DFT results

## Sc4SiN3 (space group P6_3/mmc)
r²SCAN results
permittivity at 633 nm (ε1): -1.4
permittivity at 633 nm (ε2): 8.4

## TiMoNi14 (space group P4/mmm)
r²SCAN results
electrons per atom (filled shells, Ti 3d): 3.0
band centre from the Fermi level (filled shells, Ti 3d): -2.90 eV
electrons per atom (filled shells, Mo 4d): 5.4
band centre from the Fermi level (filled shells, Mo 4d): -3.63 eV
electrons per atom (filled shells, Ni 3d): 8.8
band centre from the Fermi level (filled shells, Ni 3d): -2.22 eV